Computed values

atomic F adsorbed on 4H-SiC(000-1), with one H on each top C atom, coverage 1.02 per nm² by r2SCAN+rVV10 (remark: a bond of the surface opens) → shortest bond from adsorbate F to surface Si 1.64 Å
F2 adsorbed on amorphous Si3N4 with 4.3 NH2 and 4.3 NH per nm², coverage 0.86 per nm², reacted: split into 2 × F (on Si), 1 F-F bond opened by r2SCAN+rVV10 (remark: one small patch, and a learned potential made the glass; the surface is metastable, as it has a lower form) → shortest bond from adsorbate F to surface Si 1.61 Å
adsorbed MoF6 on tetragonal MoSi2(112) (Si termination, 7.3 H/nm² preadsorbed), periodic surface cell of 1.24 square nanometres by rev-vdW-DF2 (remark: the surface itself rearranges; the layer rearranges into a higher form than its reference, and a lower one may exist; a ligand has nearly left the adsorbed molecule) → shortest bond from adsorbate F to surface Si 1.69 Å, longest Mo-F bond length within the adsorbate 2.38 Å
F adsorbed on Si(100)-(2×1):Br, one Br per dimer atom, 0.85 adsorbates per nm² by r2SCAN+rVV10 (remark: a bond of the surface opens) → shortest bond from adsorbate F to surface Si 1.62 Å